DFT results

* La8Ru3Pt2 [P-1], neutral La-on-Ru antisite (7-fold site), 26-atom cell: hybrid DFT (HSE06) electronic density of states near the Fermi level (within about 0.4 eV) 0.692 states/eV per atom
* Ca2GdO3 [C2/m], Y substituting for Gd, 1 in 4: DFT-PBEsol electronic density of states near the Fermi level (within about 0.4 eV) 0.315 states/eV per atom, spin polarisation in the vicinity of the Fermi level -16.33 %, total spin magnetic moment of the cell 6.881 μ_B, largest local magnetic moment (spin contribution) 6.861 μ_B
* AlZnSrBa [R3m, no. 160], O_i[0], 28-atom simulation cell: v2-sregTM electronic density of states near the Fermi level (within about 0.4 eV) 0.919 states/eV per atom
* Sn3In2Mg3 [P-1, no. 2], Al_In, 1-in-8 replacement: DFT (r2SCAN) (remark: doubtful: this method may have relaxed the cell to another structure than the given one) electronic density of states near the Fermi level (within about 0.4 eV) 0.367 states/eV per atom
* AgCu3 [C2/m, no. 12]: DFT-PBEsol (remark: doubtful: it relaxed to a cell whose proportions differ from the given one's by over 8%) electronic density of states near the Fermi level (within about 0.4 eV) 0.304 states/eV per atom
* TiHf4CN4 [I4/m, no. 87], C_N[0], 30-atom simulation cell: hybrid DFT (HSE06) electronic density of states near the Fermi level (within about 0.4 eV) 0.238 states/eV per atom
* Rh2MnZr [P4/mmm, no. 123], B_i[0], 32-atom simulation cell: r²SCAN+rVV10 (remark: not the ground state) electronic density of states near the Fermi level (within about 0.4 eV) 0.307 states/eV per atom, spin polarisation in the vicinity of the Fermi level -47.51 %, total spin magnetic moment of the cell 35.92 μ_B, largest local magnetic moment (spin contribution) 4.150 μ_B
* titanium disilicide [P3_212, no. 153], Sn_Si, 1-in-18 replacement: DFT (r2SCAN) electronic density of states near the Fermi level (within about 0.4 eV) 0.390 states/eV per atom